- bcc W(100) with one adsorbed H atom per cell, 161 Å² surface cell: r²SCAN (remark: not checked against measurements; the bare face reconstructs in this cell) fraction of reflected electrons with conserved in-plane wavevector 0.83, probability of electron reflection into another band 0.29
- L12 Al3Li(111) with one adsorbed Cl atom per cell, 111 Å² surface cell: r²SCAN (remark: not checked against measurements) fraction of reflected electrons with conserved in-plane wavevector 0.85, probability of electron reflection into another band 0.38
- C54 TiSi2(001) roughened by 0.25 monolayer of its own atoms on random lattice sites, mean of 2 samples, 157 Å² surface cell, with a the shortest axis and c the longest: r²SCAN (remark: not checked against measurements; the bare face reconstructs in this cell; a lower electronic state was found but not used) fraction of reflected electrons with conserved in-plane wavevector 0.35, probability of electron reflection into another band 0.51
- bcc Mo(100) roughened by 0.5 monolayer of its own atoms on random lattice sites and then with 3.8 Cl atoms per nm², deposited at random and annealed, mean of 2 samples, 159 Å² surface cell: r²SCAN (remark: not checked against measurements; the bare face reconstructs in this cell) fraction of reflected electrons with conserved in-plane wavevector 0.32, probability of electron reflection into another band 0.44
- Al-terminated θ-CuAl2(110) with 8.0 O atoms per nm², deposited at random and annealed, mean of 2 samples, cut with its top layer 1.35 Å above the next (Al) layer, termination variant 1, 163 Å² surface cell: r²SCAN (remark: not checked against measurements) fraction of reflected electrons with conserved in-plane wavevector 0.39, probability of electron reflection into another band 0.41
- MnP-type NiSi(010) with one surface Si vacancy per cell, 114 Å² surface cell: r²SCAN (remark: not checked against measurements) fraction of reflected electrons with conserved in-plane wavevector 0.63, probability of electron reflection into another band 0.43
- Al-terminated CsCl-type NiAl(100) under a thin melt-quenched Ta layer, layer of 26 atoms per nm², mean of 2 samples, 131 Å² surface cell: r²SCAN (remark: not checked against measurements; a learned potential made the layer; so thin a layer can crystallize, which makes the result depend on the cell) fraction of reflected electrons with conserved in-plane wavevector 0.48, probability of electron reflection into another band 0.18
- hcp Ru(0001) under a thin melt-quenched SiO2 layer deposited with about 4 extra O atoms per nm², layer of 42 atoms per nm², mean of 2 samples, 101 Å² surface cell: r²SCAN (remark: not checked against measurements; a learned potential made the layer) fraction of reflected electrons with conserved in-plane wavevector 0.45, probability of electron reflection into another band 0.45